At the DFT-r2SCAN level, orthorhombic In2Pd3Pt3 [Pmmm] shows a ρλ figure of merit along the worst transport axis of 11.6 ×10⁻¹⁶ Ω m².
According to DFT-r2SCAN, LaFe3Ge2 [P63/mmc] has a magnetization of 0.79 T and a DOS spin polarization at E_F of -15 %.
According to DFT-r2SCAN, rhombohedral Cu4Ga2Sc [R-3m] has an EFG tensor eigenvalue V_zz for Sc of -1.73 ×10²¹ V/m², a (V_xx − V_yy)/V_zz at the Sc site of 0.00, a Sc quadrupolar coupling constant C_Q (absolute value) of 9.19 MHz, a highest Sc NQR frequency of 1.97 MHz, an EFG tensor eigenvalue V_zz for Ga of 1.36 ×10²¹ V/m² and a (V_xx − V_yy)/V_zz at the Ga site of 0.00.
At the DFT-r2SCAN level, cubic O12Pd3Rh4Sr [Im-3] shows a magnetization M of 0.10 Bohr magnetons per atom.